Nb2B in I4/mcm by r²SCAN → spin polarization of the current (negative for minority spin) 0.00 %, lowest plasma frequency ω_p along any direction 4.10 eV, ω_p (maximum over directions) 5.27 eV, ρ × λ 11.5 10⁻¹⁶ Ω m², best-axis ρλ product 8.2 10⁻¹⁶ Ω m², ρλ along the worst axis 14.3 10⁻¹⁶ Ω m²
Li₃Sn₄Se₈ in R-3m, no. 166 by r²SCAN+rVV10 → spin polarization of the current (negative for minority spin) 0.00 %, root-mean-square band velocity at E_F 5.53 10⁵ m/s, lowest plasma frequency ω_p along any direction 2.82 eV, ρ × λ 27.6 10⁻¹⁶ Ω m², best-axis ρλ product 25.4 10⁻¹⁶ Ω m², ρλ along the worst axis 33.3 10⁻¹⁶ Ω m²
Zr₂AlSi₂ in Immm, no. 71 by r²SCAN → spin polarization of the current (negative for minority spin) 0.00 %, lowest plasma frequency ω_p along any direction 3.56 eV, ω_p (maximum over directions) 4.68 eV, ρ × λ 15.9 10⁻¹⁶ Ω m², best-axis ρλ product 14.1 10⁻¹⁶ Ω m², ρλ along the worst axis 20.1 10⁻¹⁶ Ω m²
Ni4Cu3Si in I4/mmm by r²SCAN → spin polarization of the current (negative for minority spin) 0.00 %, lowest plasma frequency ω_p along any direction 4.79 eV, ω_p (maximum over directions) 6.43 eV, ρ × λ 9.7 10⁻¹⁶ Ω m², best-axis ρλ product 6.9 10⁻¹⁶ Ω m², ρλ along the worst axis 12.1 10⁻¹⁶ Ω m²
BaPt₂Al in Pmmn, no. 59 by r²SCAN → spin polarization of the current (negative for minority spin) 0.00 %, lowest plasma frequency ω_p along any direction 1.61 eV, ω_p (maximum over directions) 5.31 eV, ρ × λ 19.4 10⁻¹⁶ Ω m², best-axis ρλ product 12.5 10⁻¹⁶ Ω m², ρλ along the worst axis 95.1 10⁻¹⁶ Ω m²
HfNb₃C₄ in Pm-3m, no. 221 by r²SCAN → spin polarization of the current (negative for minority spin) 0.00 %, lowest plasma frequency ω_p along any direction 6.62 eV, ω_p (maximum over directions) 6.62 eV, ρ × λ 8.9 10⁻¹⁶ Ω m², best-axis ρλ product 8.9 10⁻¹⁶ Ω m², ρλ along the worst axis 8.9 10⁻¹⁶ Ω m²
CaMg₂Au₄ in I4/mmm, no. 139 by r²SCAN → spin polarization of the current (negative for minority spin) 0.00 %, lowest plasma frequency ω_p along any direction 5.14 eV, ω_p (maximum over directions) 5.59 eV, ρ × λ 16.6 10⁻¹⁶ Ω m², best-axis ρλ product 15.7 10⁻¹⁶ Ω m², ρλ along the worst axis 19.0 10⁻¹⁶ Ω m²
Pt₅GaP in P4/mmm, no. 123 by r²SCAN → spin polarization of the current (negative for minority spin) 0.00 %, lowest plasma frequency ω_p along any direction 2.79 eV, ω_p (maximum over directions) 3.26 eV, ρ × λ 37.7 10⁻¹⁶ Ω m², best-axis ρλ product 31.5 10⁻¹⁶ Ω m², ρλ along the worst axis 41.7 10⁻¹⁶ Ω m²
KCo₄Sb₁₂ in Im-3, no. 204 by r²SCAN → spin polarization of the current (negative for minority spin) 100 %, lowest plasma frequency ω_p along any direction 1.62 eV, ω_p (maximum over directions) 1.62 eV, ρ × λ 64.7 10⁻¹⁶ Ω m², best-axis ρλ product 64.7 10⁻¹⁶ Ω m², ρλ along the worst axis 64.7 10⁻¹⁶ Ω m²
CaNiN in P4₂/mmc, no. 131 by r²SCAN → spin polarization of the current (negative for minority spin) 0.00 %
1T-RhTe2 in P-3m1 by r²SCAN+D4 → spin polarization of the current (negative for minority spin) 0.00 %, root-mean-square band velocity at E_F 6.95 10⁵ m/s, a-axis plasma energy ħω_p 5.74 eV, ħω_p,b 5.74 eV, plasma energy along the c direction 4.27 eV, lowest plasma frequency ω_p along any direction 4.27 eV
Ti₃Ru₄Si in R-3m, no. 166 by r²SCAN → spin polarization of the current (negative for minority spin) 0.00 %, lowest plasma frequency ω_p along any direction 0.59 eV, ω_p (maximum over directions) 0.63 eV, ρ × λ 299.6 10⁻¹⁶ Ω m², best-axis ρλ product 286.2 10⁻¹⁶ Ω m², ρλ along the worst axis 330.8 10⁻¹⁶ Ω m²
Ba5InI4 in I4/m by r²SCAN → spin polarization of the current (negative for minority spin) 0.00 %, lowest plasma frequency ω_p along any direction 1.63 eV, ω_p (maximum over directions) 2.08 eV, ρ × λ 64.0 10⁻¹⁶ Ω m², best-axis ρλ product 49.9 10⁻¹⁶ Ω m², ρλ along the worst axis 74.6 10⁻¹⁶ Ω m²
B27 FeB by r²SCAN → spin polarization of the current (negative for minority spin) 0.00 %, lowest plasma frequency ω_p along any direction 2.26 eV, ω_p (maximum over directions) 3.69 eV, ρ × λ 14.6 10⁻¹⁶ Ω m², best-axis ρλ product 11.5 10⁻¹⁶ Ω m², ρλ along the worst axis 24.5 10⁻¹⁶ Ω m²
Zr₂NTe in R3m, no. 160 by r²SCAN → spin polarization of the current (negative for minority spin) 0.00 %, lowest plasma frequency ω_p along any direction 4.36 eV, ω_p (maximum over directions) 4.47 eV, ρ × λ 13.9 10⁻¹⁶ Ω m², best-axis ρλ product 13.0 10⁻¹⁶ Ω m², ρλ along the worst axis 14.4 10⁻¹⁶ Ω m²
MgZrSb in I4/mmm, no. 139 by r²SCAN → spin polarization of the current (negative for minority spin) 0.00 %, lowest plasma frequency ω_p along any direction 1.28 eV, ω_p (maximum over directions) 5.30 eV, ρ × λ 17.0 10⁻¹⁶ Ω m², best-axis ρλ product 11.8 10⁻¹⁶ Ω m², ρλ along the worst axis 161.0 10⁻¹⁶ Ω m²
LaFe₂Al₁₀ in Cmcm, no. 63 by r²SCAN → spin polarization of the current (negative for minority spin) 0.00 %, lowest plasma frequency ω_p along any direction 1.63 eV, ω_p (maximum over directions) 2.42 eV, ρ × λ 33.2 10⁻¹⁶ Ω m², best-axis ρλ product 24.1 10⁻¹⁶ Ω m², ρλ along the worst axis 43.5 10⁻¹⁶ Ω m²
RbHfSe₂ in P-3m1, no. 164 by r²SCAN+rVV10 → spin polarization of the current (negative for minority spin) 0.00 %, root-mean-square band velocity at E_F 5.18 10⁵ m/s, lowest plasma frequency ω_p along any direction 1.64 eV, ρ × λ 21.5 10⁻¹⁶ Ω m², best-axis ρλ product 15.9 10⁻¹⁶ Ω m², ρλ along the worst axis 75.4 10⁻¹⁶ Ω m²
W₂Si in Fddd, no. 70 by r²SCAN → spin polarization of the current (negative for minority spin) 0.00 %, lowest plasma frequency ω_p along any direction 2.72 eV, ω_p (maximum over directions) 3.95 eV, ρ × λ 18.8 10⁻¹⁶ Ω m², best-axis ρλ product 14.1 10⁻¹⁶ Ω m², ρλ along the worst axis 26.3 10⁻¹⁶ Ω m²
MgAuZn in Cmcm by r²SCAN → spin polarization of the current (negative for minority spin) 0.00 %, lowest plasma frequency ω_p along any direction 5.30 eV, ω_p (maximum over directions) 7.97 eV, ρ × λ 11.4 10⁻¹⁶ Ω m², best-axis ρλ product 9.5 10⁻¹⁶ Ω m², ρλ along the worst axis 16.8 10⁻¹⁶ Ω m²
Ba₃ReN₄ in Pmn2₁, no. 31 by r²SCAN → spin polarization of the current (negative for minority spin) 100 %, lowest plasma frequency ω_p along any direction 0.39 eV, ω_p (maximum over directions) 0.51 eV, ρ × λ 372.0 10⁻¹⁶ Ω m², best-axis ρλ product 301.0 10⁻¹⁶ Ω m², ρλ along the worst axis 461.2 10⁻¹⁶ Ω m²
Sr₄GaSn₃ in Pmm2, no. 25 by r²SCAN → spin polarization of the current (negative for minority spin) 0.00 %, lowest plasma frequency ω_p along any direction 0.54 eV, ω_p (maximum over directions) 3.06 eV, ρ × λ 56.0 10⁻¹⁶ Ω m², best-axis ρλ product 28.1 10⁻¹⁶ Ω m², ρλ along the worst axis 462.6 10⁻¹⁶ Ω m²
YCo₂Ga₃ in Cmcm, no. 63 by r²SCAN → spin polarization of the current (negative for minority spin) 0.00 %, lowest plasma frequency ω_p along any direction 2.63 eV, ω_p (maximum over directions) 2.83 eV, ρ × λ 20.3 10⁻¹⁶ Ω m², best-axis ρλ product 17.6 10⁻¹⁶ Ω m², ρλ along the worst axis 24.4 10⁻¹⁶ Ω m²
CaAl₂Ge₂ in P-3m1, no. 164 by r²SCAN → spin polarization of the current (negative for minority spin) 0.00 %, lowest plasma frequency ω_p along any direction 0.56 eV, ω_p (maximum over directions) 1.03 eV, ρ × λ 225.7 10⁻¹⁶ Ω m², best-axis ρλ product 178.2 10⁻¹⁶ Ω m², ρλ along the worst axis 483.1 10⁻¹⁶ Ω m²